Simulation summary

r²SCAN gives Heusler AlAu₂Sc a bulk modulus of 129 GPa.